{"compound": "HfMnRe", "space_group": "Amm2", "method": "r2SCAN", "calculated energy band gap [eV]": 0.0}
{"compound": "InO₁₉Ta₇", "space_group": "P-6c2", "method": "r2SCAN", "calculated energy band gap [eV]": 2.7}
{"compound": "O₈P₂SrZr", "space_group": "P-1", "method": "HSE06", "calculated energy band gap [eV]": 6.1}
{"compound": "Gd₁₁In₉Ni₄", "space_group": "Cmmm", "method": "r2SCAN", "calculated energy band gap [eV]": 0.0}
{"compound": "BiCaO₅V", "space_group": "Pbca", "method": "HSE06", "calculated energy band gap [eV]": 4.6}
{"compound": "Ca₃Pd₂Zn₉", "space_group": "Immm", "method": "r2SCAN", "calculated energy band gap [eV]": 0.0}
{"compound": "NaH₂AsO₄·H₂O", "space_group": "P2₁/m", "method": "HSE06", "calculated energy band gap [eV]": 6.1}
{"compound": "In5As3Se3", "space_group": "Cm", "method": "HSE06", "calculated energy band gap [eV]": 1.1}